Q: What does PBE give for a sheet of IrAsI?
A: The density of states within about 0.2 eV of the Fermi level is 0.811 states/eV per atom.

Task: estimate the vdW-DF-cx result for Sn$_{2}$SSe (R$\bar{3}$m).
Answer: volume 26.1 Å³/atom

Task: estimate the r2SCAN result for Li2TaNbO6 (R-3).
Answer: lattice constant a 5.165 Å, lattice constant c 13.74 Å, density 6.021 g/cm³ and mean distance to the nearest neighbour 1.983 Å

Q: What does PBEsol give for anti-bixbyite trimagnesium diphosphide (remark: doubtful: it includes the strain energy of another functional's geometry)?
A: The formation energy is -0.63 eV/atom.
As measured, Mg3P2 (Ia-3) has a formation enthalpy of -464.6 kJ/mol (298 K, relative to white phosphorus).